| Compound | Space group | Functional | Remark | Enthalpy of formation [eV atom⁻¹] |
|---|---|---|---|---|
| Nb2OSe3 | No. 156 | rVV10 | - | -1.11 |
| CuInSi2O6 | No. 155 | RPA@r2SCAN | - | -2.05 |
| BaAu3Ag2 | No. 191 | SCAN | doubtful: it includes the strain energy of another functional's geometry | -0.42 |
| SiSeS | No. 10 | LDA | doubtful: it includes the strain energy of another functional's geometry | -0.54 |
| ScPdGa | No. 187 | WC | - | -0.85 |
| tungsten diboride (WB2) | No. 59 | PBEsol | - | -0.39 |
| Li4BaAs2 | No. 166 | LDA | doubtful: it includes the strain energy of another functional's geometry | -0.88 |
| Ga7NSb6 | No. 160 | PBEsol | - | 0.03 |
| KScTe2 | No. 194 | MACE-MPA-0 (machine-learned potential) | - | -1.28 |
| copper(I) dicyanamide (CuC2N3) | No. 63 | rev-vdW-DF2 | - | 0.28 |
| Pd2PtSn4 | No. 12 | r2SCAN+SOC | doubtful: it includes the strain energy of another functional's geometry | -0.46 |
| NiPtAl2 | No. 123 | HSE06 | - | -0.90 |